Computed values

Ga3AlAs2Sb2 (space group P3m1) by optPBE-vdW => lowest optical phonon at the zone centre (negative if imaginary) 36.99 cm⁻¹
1T-titanium(IV) telluride, [1-100], [11-20] shear strain component = +3% by rVV10 (remark: without LO-TO splitting) => highest zone-center phonon 251 cm⁻¹